Calculated properties

AlGeTe in R-3m by optB88-vdW → mean atomic volume 28.9 Å³ per atom